At the DFT-PBEsol level, tetragonal K4IClBr2 (space group I-4) (+2.25% (001) biaxial strain, out-of-plane dimension fixed) shows an average nearest-neighbor distance of 3.154 Å, a shortest Br–X distance (X in the first shell) of 3.200 Å and a longest Br–neighbour distance in the first coordination sphere of 3.236 Å.